DFT results

r2SCAN predicts that an aluminum-on-arsenic substitution in SrIr2As2 [I4/mmm] (site fraction 1/10) has an energy of substitution of -0.42 eV.

HSE06 predicts that a germanium-on-zinc substitution in trirutile zinc tantalate (site fraction 1/4) has an energy of substitution of 2.17 eV.

LDA predicts that a gold-on-silver substitution (6-fold site) in Ag4TeO4S [P2_13] (site fraction 1/16) (remark: doubtful: it includes the strain energy of another functional's geometry) has an energy of substitution of 0.35 eV.

PET-MAD-S 1.6 (machine-learned potential) gives a tungsten-on-palladium substitution (4-fold site) in dipalladium silicide (Pd2Si) [P31m] (site fraction 1/18) an energy of substitution of 2.56 eV.

PET-OMat-S (machine-learned potential) predicts that Hf substituting for Cu in CuPN2 [I-42d] (1 in 10) has an energy of substitution of 1.19 eV.

HSE06 predicts that a tantalum-on-titanium substitution in Mg2ZrTiO6 [P4mm] (site fraction 1/4) (remark: doubtful: it includes the strain energy of another functional's geometry) has an energy of substitution of 2.04 eV.

PBEsol gives Nb substituting for Zr in Mg3Zr2 [R-3m] (1 in 14) an energy of substitution of 0.63 eV.

r2SCAN predicts that a tellurium-on-molybdenum substitution in cubic perovskite BaMoO3 (site fraction 1/8) (remark: doubtful: the cell's symmetry or starting geometry may have kept it from a lower structure) has an energy of substitution of 5.44 eV.

PBEsol predicts that Cr substituting for Mn in WMn2 [Fd-3m] (1 in 16) has an energy of substitution of 0.31 eV.

r2SCAN predicts that Ge substituting for Ga (site 2 of 3) in InGa3Sb4 [Pm] (1 in 12) (remark: doubtful) has an energy of substitution of 1.09 eV.

LDA predicts that Pd substituting for Rh in Rh6B2Sn3Bi2 [P-62m] (1 in 12) (remark: doubtful: it includes the strain energy of another functional's geometry) has an energy of substitution of 0.26 eV.

PBEsol gives O substituting for N in BaCo2N2 [I4/mcm] (1 in 12) an energy of substitution of -1.18 eV.

HSE06 predicts that a gold-on-copper substitution in Li2CuRhO4 [P2/m] (site fraction 1/4) (remark: doubtful: it includes the strain energy of another functional's geometry) has an energy of substitution of 1.23 eV.

r²SCAN+SOC predicts that Cu substituting for Hg (next to 1 Se and 3 Te) in CdHg3SeTe3 [Amm2] (1 in 12) (remark: doubtful: it includes the strain energy of another functional's geometry) has an energy of substitution of 0.39 eV.

PET-MAD-S 1.6 (machine-learned potential) gives a tantalum-on-molybdenum substitution (site 1 of 2) in Hg2Mo2O7 [P-1] (site fraction 1/8) an energy of substitution of -1.80 eV.

r²SCAN+D3(BJ) predicts that an indium-on-cadmium substitution in CdZn2S3 [Imm2] (site fraction 1/5) has an energy of substitution of 1.42 eV.

r2SCAN gives a lithium-on-silver substitution in Ta8Ag [I4/mmm] (site fraction 1/5) an energy of substitution of 0.69 eV.

r2SCAN gives a germanium-on-arsenic substitution in CaCuAs [P6_3/mmc] (site fraction 1/8) (remark: doubtful) an energy of substitution of 1.20 eV.

HSE06 predicts that a carbon-on-nitrogen substitution in Zr3TiN [R-3m] (site fraction 1/7) has an energy of substitution of 2.33 eV.

optB88-vdW predicts that a tin-on-iridium substitution in tetragonal VIr (site fraction 1/16) (remark: doubtful: it includes the strain energy of another functional's geometry) has an energy of substitution of 0.99 eV.

LDA gives a selenium-on-lithium substitution in antifluorite dilithium oxide (site fraction 1/16) (remark: doubtful: it includes the strain energy of another functional's geometry) an energy of substitution of 5.49 eV.

MACE-MPA-0 (machine-learned potential) gives Cd substituting for In in In2Ga4As3Sb3 [P31m] (1 in 6) an energy of substitution of 0.09 eV.

vdW-DF2 predicts that a zinc-on-gallium substitution (14-fold site) in Rh2NiGa3 [P4/mmm] (site fraction 1/12) (remark: doubtful: it includes the strain energy of another functional's geometry) has an energy of substitution of -0.57 eV.

PBEsol gives a sodium-on-calcium substitution (next to 4 Au and 3 Pt) in Ca2PtAu [Amm2] (site fraction 1/12) an energy of substitution of 1.38 eV.